r²SCAN predicts that orthorhombic AlSc3Si2 (space group No. 71) has a shear modulus of 68.4 GPa, an elastic modulus (E) of 166 GPa, a ν of 0.21, a calculated density of 3.22 g cm⁻³, a bulk modulus −V(∂P/∂V) of 96.8 GPa and a Ranganathan–Ostoja-Starzewski anisotropy index of 0.55.
r²SCAN predicts that orthorhombic Dy2OS2 (space group No. 62) has a shear modulus of 40.2 GPa, an elastic modulus (E) of 104 GPa, a ν of 0.30, a calculated density of 6.78 g cm⁻³, a bulk modulus −V(∂P/∂V) of 85.3 GPa and a Ranganathan–Ostoja-Starzewski anisotropy index of 0.47.